Computed values

## BaPt2Al2 [I4/mmm]
r2SCAN, from the optical spectrum results
Drude plasma frequency: 5.06 eV